* gaseous CrCpF, name: (cyclopentadienyl)fluorochromium: ωB97M-V//ωB97X-D3(BJ) ground-state multiplicity 5